Simulation summary

When the reaction Ni(dmap)2* + O* → Ni(CH3N(CH2)CH2CH(CH3)O)(dmap)* + OH* on Ni(111) (dmap: 1-dimethylamino-2-propoxide) is calculated with optB88-vdW//rev-vdW-DF2 (remark: the same calculation in rev-vdW-DF2 missed its lab check), the E_act vs. separately adsorbed reactants is 1.47 eV.